DFT results

compound  space group  system  functional  remark  result
beta-Si3N4  P63/m  interstitial Pd  HSE06 hybrid DFT  a lower state may be missing; a further charge may be stable; this method missed its lab check  most positive stable charge state 2 e; lower limit of the stable charge states -2 e
silanol-terminated SiO2 (α-cristobalite, (101) face) with 4.9 single ≡Si–OH sites per nm²  -  N atom (in C4H14N3Zr; bonded to 2 H and Zr; accepting an H bond from O) of the adsorbed product of the step O-Zr(NMe2)3* + NH3 → O-Zr(NH2)(NMe2)2* + HNMe2 (earlier: Zr(NMe2)4 binds at O-H and loses NMe2 as HNMe2), surface coverage 0.61 nm⁻²  HSE06 ΔSCF on r²SCAN+rVV10 geometries  its lab check passed, but had no case like this; the product may have lower forms  N 1s XPS binding energy referred to the vacuum level of the surface before adsorption and calibrated to a single measured peak 403.36 eV
single Rh adatom on the Ta(110) surface  -  -  r²SCAN+rVV10  -  shortest distance to an Ta atom at the transition state of the lowest-barrier hop 2.40 Å; Δz from the clean surface's topmost atom, at the saddle point of the hop with the lowest activation energy 1.83 Å; Bader charge at the transition state of the lowest-barrier hop -0.91 e; abs(μ_spin) on the adatom (Hirshfeld, easiest-hop saddle) 0.00 μB
H_i in the interfacial region of SiO2 on Si(110)  -  0.1 Å deep in the Si from interface 2, bonds to 2 Si at charge +1 vs. 1 Si at charge -1  HSE06 hybrid DFT  one site in one model  spin-only total magnetic moment of the supercell, charge state 0 1 μB; shortest bond length of the H atom, to Si, charge state 0 1.498 Å; atomic charge of H in the intrinsic atomic orbital basis, charge state 0 -0.14 e; maximum Hirshfeld spin moment on a single atom (Si), charge state 0 0.38 μB
molybdenum (Mo)  No. 229  vacancy-assisted aluminum migration, replacing molybdenum, with a molybdenum-site vacancy as its partner  r2SCAN meta-GGA  this method missed its lab check on differences between solutes  activation energy of diffusion with equilibrium vacancies 4.52 eV; diffusion activation energy at constant vacancy concentration 1.41 eV
bare (0001) surface of α-Al2O3  -  surface Al atom (bonded to 5 O; 1.5 Å below the adsorbate-free surface's top heavy atom) beside intact adsorbed MoF6, surface coverage 0.73 nm⁻²  r²SCAN on r²SCAN+rVV10 geometries  partly dissociated, with a bond stretched by over 18%; at best metastable, as a reacted form is lower; a bond of the surface opens  Q_Bader of Al (ground state) 2.50 e; QTAIM charge of Al in the presence of the core hole, including the hole's charge 2.95 e
GaN  P63mc  interstitial Li at the extrinsic stacking fault on (0001), charge +1  HSE06 on r²SCAN geometries  not checked against measurements  ΔE_seg (most stable site in or adjacent to the polar fault vs. the side where the guest is lower in energy, < 0 if bound) -0.277 eV
initially bare Si0.5Ge0.5(100), with buckled dimers (p(2×2)), after adsorbing 9.8 F per nm²  -  reaction 1/2 F2(g) → F(surface), A = 1.23 nm² per surface cell  HSE06//r²SCAN+rVV10  r2SCAN+rVV10 missed its lab check on metals; a rebuilt layer, which a real surface needn't reach; one random arrangement of the alloy  mean energy change of the reaction on going from zero to this coverage -4.41 eV; average reaction energy from 8.2 per nm² to this coverage -4.43 eV
amorphous indium zinc oxide with an atomic In:Zn ratio of 1:1  -  O atom (neighbours Zn at 1.98 Å (which has 4 O), Zn at 2.02 Å (4 O), Zn at 2.13 Å (4 O), In at 2.15 Å (6 O); 2.47 Å from the defect) at interstitial H (charge 0; as H on metal; nearest metals Zn at 1.7 Å, In at 2.1 Å, Zn at 2.4 Å, Zn at 2.9 Å and In at 3.0 Å)  HSE06 on r²SCAN geometries  a learned potential made the glass; the structure isn't a minimum in HSE06; this form is never the stable one in HSE06  isotropic component of the ¹⁷O hyperfine tensor -24.0 MHz; oxygen-17 principal hyperfine parameter A of smallest magnitude -4.3 MHz; intermediate-magnitude principal component of the oxygen-17 hyperfine interaction -4.5 MHz; principal value of A(¹⁷O) with the largest magnitude -63.2 MHz
Sc-doped rutile TiO2 with 1 Sc replacing Ti and 1 interstitial H per 8 formula units  -  most stable configuration found, fully relaxed cell, P1 symmetry  r²SCAN+rVV10  not checked against measurements  CN_eff(Sc) 6; maximum displacement d_max of Sc from its ideal site 0.03 Å; maximum displacement d_max of O from its ideal site 0.22 Å; average H bond length 0.980 Å; shortest H bond length 0.980 Å; CN_eff(H) 1
amorphous phase of In-Ga-Zn-O with 1:2:1 cation stoichiometry  -  O atom (bonded to 2 In and 1 Ga; 3.96 Å from the defect) at interstitial H (charge -1; as H on metal; nearest metals Ga at 1.7 Å, In at 2.1 Å, In at 2.4 Å, Zn at 2.8 Å and In at 3.0 Å)  r2SCAN meta-GGA  such values missed their lab check; a learned potential made the glass; usually not the lowest form at this charge; includes a lasting rearrangement of the glass  ¹⁷O C_Q 5.60 MHz; η (EFG) 0.26
a free-standing (111) film of 2 cation layers cut from polar orthorhombic (Pca21) ZrO2  -  polar axis c, with 4 × (O replaced by 2 F) on each face per 46 Å² cell, faces named by its polarization as cut  r²SCAN+rVV10  not checked against measurements; the film left that phase as it relaxed, and what it became depends on the search; the phase may yet survive in DFT  layer-averaged cation Bader charge (cation layer 1, numbered from the positive face of the polarisation) 2.77 e; layer-averaged cation Bader charge (cation layer 2, numbered from the positive face of the polarisation) 2.76 e